We ran PBEsol+DMFT on SnAu₂Pd₃ in P2/m, #10 and found that its largest paramagnetic-state d-shell local moment at long times is 0.018 Bohr magnetons, its max. instantaneous d moment is 0.659 Bohr magnetons and its m*/m_band is 1.020.
We ran PET-OMat-S (machine-learned potential) on CuAg₂GeTe₄ in I4̄2m, #121 (remark: without LO-TO splitting) and found that its highest Γ-point phonon frequency is 199 cm⁻¹.
We ran sX-LDA on CuLiP₂ in C2/m, #12 (on the lattice of LiAuP2) and found that its computed direct gap Eg,dir is 1.749 eV.
When InAl₃P₃As in Pmm2, #25 is calculated with r²SCAN, the density ρ is 3.384 g/cm³, the mean nearest-neighbour distance is 2.398 Å, the lattice constant a is 3.978 Å, the unit-cell parameter b is 7.959 Å, the lattice parameter c is 5.636 Å and the mean distance between the indium site and the 4 closest atoms is 2.541 Å.
When Hg2Zn2S3Te in P3m1 is calculated with r²SCAN, the cell volume per atom is 24.7 Å³/atom.
We ran r²SCAN on Ga₆P₃SbAs₂ in Cm, #8 and found that its cell volume per atom is 22.4 Å³/atom.
When NbCo3Si4 in R3 is calculated with r²SCAN, the DOS near EF (about ±0.2 eV) is 0.804 states/eV per atom.
We ran TM on MgZnS2 in R3m (-4.5% biaxial strain in the (0001) plane) and found that its strain energy is 35.17 meV atom⁻¹ and its average in-plane stress (tensile positive) is -6.149 GPa.
We ran r²SCAN on In6P3As2Sb in P3m1 and found that its ΔHf is -0.32 eV per atom.
We ran LC-ωPBE on AgGa3As2Se2 in P-4m2 and found that its computed bandgap is 5.71 eV.
We ran GGA-PBEsol on IrRuCaAs₂ in I4̄m2, #119 and found that its lowest zone-center optical phonon frequency (negative if imaginary) is 108.2 cm⁻¹.
We ran r²SCAN on K₄SeTe in R3̄m, #166 and found that its ΔHf is -1.25 eV per atom.